First-principles data

Calculations on Li2ZrF6 in P-31m (gap: HSE06, wavelength: 410, thickness: 500) with an independent-particle absorption spectrum (r2SCAN, shifted to HSE06's gap) yield a computed absorption onset offset E_onset − Eg of 0.09 eV, a polarization anisotropy of the absorption onset of 0.04 eV, an α(410 nm) of 0.00 per μm, a theoretical maximum solar cell efficiency for a film 500 nm thick of 0.0 % and a V-number of 83.6.
With r2SCAN, we obtain for Na2SnOTe in Immm (gap: own, wavelength: 589, thickness: 500) a computed absorption onset offset E_onset − Eg of 0.44 eV, a computed Kane parameter Ep for the transition across the lowest direct bandgap of 0.00 eV, a n at 589 nm of 3.12 and a birefringence at 589 nm of 1.310.
Calculations on LiBaYTe3 in Cmcm (gap: HSE06, wavelength: 589, thickness: 500) with an independent-particle absorption spectrum (r2SCAN, shifted to HSE06's gap) yield a computed absorption onset offset E_onset − Eg of 0.63 eV, a n at 589 nm of 2.93 and a birefringence at 589 nm of 0.211.
Calculations on stannous oxide in Pmc21 (gap: HSE06, wavelength: 589, thickness: 500) with an independent-particle absorption spectrum (r2SCAN, shifted to HSE06's gap) yield a computed absorption onset offset E_onset − Eg of 0.60 eV, a polarization anisotropy of the absorption onset of 0.24 eV, an α(589 nm) of 1.12 per μm, a theoretical maximum solar cell efficiency for a film 500 nm thick of 13.2 %, a n at 589 nm of 3.01 and a birefringence at 589 nm of 0.476. Measurements on SnO (P4/nmm) find a refractive index of 2.78 (at 589 nm).
With an independent-particle absorption spectrum (r2SCAN, shifted to HSE06's gap), we obtain for CsB3O5 in P212121 (gap: HSE06, wavelength: 589, thickness: 500) a computed absorption onset offset E_onset − Eg of 0.60 eV, a n at 589 nm of 1.58 and a birefringence at 589 nm of 0.039. Experiment gives it a size of the birefringence of 0.059 (single crystal, approximate).
With r2SCAN, we obtain for Mn7CuSi13 in Cc (gap: own, wavelength: 2000, thickness: 500) a computed absorption onset offset E_onset − Eg of 0.21 eV, a computed Kane parameter Ep for the transition across the lowest direct bandgap of 0.00 eV, a n at 2000 nm of 5.42 and a birefringence at 2000 nm of 0.385.
Calculations on Ca2TaN3 in C2/m (gap: HSE06, wavelength: 589, thickness: 500) with an independent-particle absorption spectrum (r2SCAN, shifted to HSE06's gap) yield a computed absorption onset offset E_onset − Eg of 0.64 eV, a polarization anisotropy of the absorption onset of 0.27 eV, an α(589 nm) of 0.00 per μm, a theoretical maximum solar cell efficiency for a film 500 nm thick of 9.5 %, a n at 589 nm of 3.06 and a birefringence at 589 nm of 0.126.
Calculations on ordered Cs0.5Li0.5BeCl3 in P1 (gap: G0W0, wavelength: 157, thickness: 500) with an independent-particle absorption spectrum (r2SCAN+rVV10, shifted to G0W0's gap) yield a computed absorption onset offset E_onset − Eg of 0.23 eV, a n at 157 nm of 1.84 and a birefringence at 157 nm of 0.014.
With an independent-particle absorption spectrum (r2SCAN, shifted to HSE06's gap), we obtain for Na3Ga3S4 in C2/m (gap: HSE06, wavelength: 1550, thickness: 500) a computed absorption onset offset E_onset − Eg of 0.10 eV, a n at 1550 nm of 2.42 and a birefringence at 1550 nm of 0.304.
With r2SCAN+D4, we obtain for LaLuCCl2 in P3m1 a computed absorption onset offset E_onset − Eg of 0.01 eV.
Calculations on HgGaBSe4 in Pc (gap: G0W0, wavelength: 589, thickness: 500) with an independent-particle absorption spectrum (r2SCAN+rVV10, shifted to G0W0's gap) yield a computed absorption onset offset E_onset − Eg of 0.05 eV, a n at 589 nm of 3.04 and a birefringence at 589 nm of 0.261.
Calculations on ordered K1.5Na0.5AuAs in P21/m (gap: HSE06, wavelength: 1550, thickness: 500) with an independent-particle absorption spectrum (r2SCAN+rVV10, shifted to HSE06's gap) yield a computed absorption onset offset E_onset − Eg of 0.37 eV, a polarization anisotropy of the absorption onset of 0.58 eV, an α(1550 nm) of 0.00 per μm, a theoretical maximum solar cell efficiency for a film 500 nm thick of 23.8 %, a n at 1550 nm of 2.91 and a birefringence at 1550 nm of 0.869.